DFT results

SrZnB2O5 (C2) by r2SCAN → electronic permittivity 2.88, ionic permittivity 4.97, refractive index 1.70, birefringence 0.115, reflectance below the gap 0.067, electronic polarisability 9.78 Å³ per formula unit
Ba6PdSe5 (C2/m) by r2SCAN+rVV10 → mean phonon frequency (Ba) 84 cm-1, mean phonon frequency (Pd) 65 cm-1, mean phonon frequency (Se) 109 cm-1
PdGeO₄ (C2/m) by r2SCAN+rVV10 and r2SCAN → mean longitudinal polar phonon 70 meV
LiCaSb (Pnma), 300 K by r2SCAN → lattice thermal conductivity 3.8 W/(m K), isotopically pure lattice thermal conductivity 3.8 W/(m K), lattice thermal conductivity in 100 nm grains 2.6 W/(m K), lattice thermal diffusivity 2.4 mm²/s, isochoric heat capacity 1.55 MJ/(m³ K), heat capacity weighted anharmonic linewidth percent of frequency 1.7